At the optPBE-vdW level, a Ge(N) center in CuH6N2Br in C2/c (site fraction 1/12) (remark: doubtful: the moment doesn't fit the electron count, so bands are partly filled on this k-mesh) shows a calculated widest gap near the Fermi level of 2.341 eV and a calculated gap between filled and empty levels of 0.000 eV.

According to DFT (PBEsol), an Au(Ir) center in IrPt2Ni9 in P4/mmm (site fraction 1/4) has a density of states within about 0.4 eV of the Fermi level of 1.546 states/eV per atom, a spin polarisation near the Fermi level of -39.06 % and a largest spin moment on one atom of 0.661 μB.

At the hybrid DFT (HSE06) level, Ga6Al2P7Sb in P1 shows a calculated widest gap near the Fermi level of 1.505 eV and a calculated gap between filled and empty levels of 1.505 eV.

According to MACE-MPA-0 (machine-learned potential), SrPt2Ge in P63/mmc has an energy of formation of -0.74 eV per atom.

At the DFT (LDA) level, a Nb(Zr) center in ZrTiF6 in R-3m (site fraction 1/4) shows a largest spin moment on one atom of 1.339 μB.

At the DFT (r2SCAN) level, the (1 1 0) VRhNiZn surface in P4mm (t_film = 7.7 Å) shows a surface energy of 2.15 J/m².

According to DFT (PBEsol), an Ir(Ru) center in WC-type RuB (site fraction 1/18) has a substitution energy of 0.07 eV.

According to DFT (PBEsol), Cu4ICl3 in P-43m has an energy of formation of -0.36 eV per atom.

According to DFT (LDA), a Se(C) center in MgC2 in P42/mnm (site fraction 1/32) has a net spin moment of the cell of 2 μB and a largest spin moment on one atom of 0.543 μB.

At the r2SCAN+rVV10 level, a neutral V(Ta) center in NaBi2TaO6 in R3 (supercell of 40 atoms) shows a net spin moment of the cell of 1 μB and a largest spin moment on one atom of 0.052 μB.

At the DFT (PBEsol) level, Mg3CuAl3Ge2 in P-62m shows a volume of 17.2 Å³ per atom.

At the DFT (r2SCAN) level, a Ge(Al) center (site 2 of 6) in Re4Al11 in P-1 (9.09% Ge substitution) shows a density of states within about 0.4 eV of the Fermi level of 0.094 states/eV per atom.

According to hybrid DFT (HSE06), the (1 1 0) Cs2ZrCl4Br2 surface in C2/m (t_film = 12.7 Å) has a surface energy of 0.09 J/m².

According to DFT (LDA), Ca4Ag3Bi in R-3m has a calculated band gap of 0.00 eV.

At the HISS level, a neutral Cr(Mg) center in Mg2CrMn3S8 in R-3m (supercell of 28 atoms) shows a net spin moment of the cell of 34 μB and a largest spin moment on one atom of 4.050 μB.

At the DFT (PBEsol) level, TiCo8 in I4/mmm shows a density of 8.924 g/cm³, a mean distance to the nearest neighbour of 2.398 Å, a lattice constant a of 7.437 Å, a lattice constant c of 3.494 Å and a mean distance from Co to its 12 nearest neighbours of 2.471 Å.